Task: estimate the LAK result for V in Im3̄m.
Answer: average DOS within approximately ±0.4 eV of the Fermi level 1.537 states/eV per atom

Q: What does WC give for a two-dimensional crystal of CaH₂O₂?
A: The electron affinity (EA) is 1.17 eV.

Q: What does DFT (LDA) give for Fe₂PCl in P4mm?
A: The average DOS within approximately ±0.2 eV of the Fermi level is 0.731 states/eV per atom, the Fermi velocity averaged over the Fermi surface is 2.324 10⁵ m/s, the electron spin polarization in an energy window around EF is -27.47 % and the maximum local spin moment is 2.012 Bohr magnetons.

Q: What does DFT-PBE give for a substitutional In impurity at the Ga site (site 2 of 5) in Ga₅AlN₆ in Cm (1 out of 20)?
A: The calculated largest gap near EF is 1.871 eV and the calculated energy gap between occupied and unoccupied states is 1.871 eV.

Q: What does revPBE give for NaLiTaNbO₆ in R3?
A: The mean atomic volume is 12.0 Å3/atom.

Task: estimate the PET-OMAD-S (machine-learned potential) result for KSn2SiP3 in Pmc21.
Answer: formation energy -0.19 eV/atom

Task: estimate the PBE+D3(BJ) result for a two-dimensional crystal of ZrSn₂Se₆ in C2/m (1-layer slab).
Answer: calculated Eg (direct) 0.771 eV

Q: What does DFT (LDA) give for a sheet of WMoSe2Te2 in Pm (2 layers) (remark: doubtful)?
A: The electron affinity (EA) is 4.02 eV.